Computed values

According to LDA, a (100) superlattice of rutile TiO2 and SnO2 (2 and 2 cation planes in turn, stress-free) (remark: not checked against measurements) has a reaction energy for formation from 0.5 TiO2 (rutile) + 0.5 SnO2 (rutile) of 73.6 meV per formula unit.